DFT (LDA) run on ZrPd2Ga (space group P63/mmc) finished: atomic volume = 16.3 Å3/atom
MACE-MPA-0+D3(BJ) (machine-learned potential) run on trigonal selenium (space group P3121, trigonal), ε_biax = -0.8% in the (11-20) plane finished: ΔE vs. the undeformed cell = 0.418 meV per atom, average in-plane stress (tensile positive) = -0.293 GPa
PET-OMat-S (machine-learned potential) run on Hg7S2Se2Te3 (space group R3m) finished: arithmetic mean of the Voigt and Reuss shear moduli = 13.86 GPa, E_Hill = 37.05 GPa, elastic stiffness c11 = 60.58 GPa, elastic stiffness c12 = 26.80 GPa, elastic stiffness c13 = 24.65 GPa, elastic stiffness c33 = 66.79 GPa
SevenNet-0 (machine-learned potential) run on tetragonal Pd3Au (space group I4/mmm, tetragonal), 4 GPa (remark: without LO-TO splitting) finished: maximum zone-center phonon frequency (no LO-TO splitting) = 171 cm⁻¹
DFT-HSE06 run on cubic V4FeW3 (space group Im-3m, cubic), shear strain of +5.4% between the [110] and [001] directions (remark: without LO-TO splitting) finished: maximum zone-center phonon frequency (no LO-TO splitting) = 338 cm⁻¹
DFT-PBEsol run on orthorhombic Hg2ZnSeTe2 (space group Imm2, orthorhombic), 4.5 GPa (remark: without LO-TO splitting) finished: maximum zone-center phonon frequency (no LO-TO splitting) = 213 cm⁻¹
vdW-DF3-opt1 run on hexagonal Sn2Se (space group P63/mmc, hexagonal) finished: atomic volume = 26.2 Å3/atom
DFT-HSE06 run on tetragonal Ga3SbAs2 (space group I-4m2, tetragonal) finished: atomic volume = 24.9 Å3/atom
LAK run on monoclinic PbN3Cl (space group P21/m, monoclinic) (remark: doubtful) finished: directionally averaged hole effective mass (harmonic mean) = 0.881 m_e
DFT-r2SCAN run on tetragonal MgFeO2 (space group P4/mmm, tetragonal) (remark: doubtful: the run may have ended in a false, metastable or unconverged electronic or spin state) finished: calculated band gap = 0.00 eV
DFT-r2SCAN run on Al2SnS (space group I-42d) finished: static dielectric constant = 14.5
HSEsol+SOC run on Mg2HfZrAu4 (space group P4/mmm) finished: calculated band gap = 0.00 eV
HSE06+D3(BJ) run on rhombohedral BiGaO3 (space group R-3, rhombohedral) finished: atomic volume = 14.2 Å3/atom
vdW-DF3-opt2 run on cubic Rb2AuBr (space group Fm-3m, cubic), keeping the Cs2AuBr lattice (remark: without LO-TO splitting) finished: maximum zone-center phonon frequency (no LO-TO splitting) = 64 cm⁻¹
DFT-HSE06 run on orthorhombic yttria (Y2O3) (space group Pbcn, orthorhombic), 10 GPa finished: calculated band gap = 6.07 eV [experiment: Y2O3 (Ia-3) at ambient pressure: band gap = 5.6 eV (approximate value)]
WC run on tetragonal AgCu5 (space group P4/mmm, tetragonal), +1.5% [110] uniaxial strain finished: atomic volume = 12.3 Å3/atom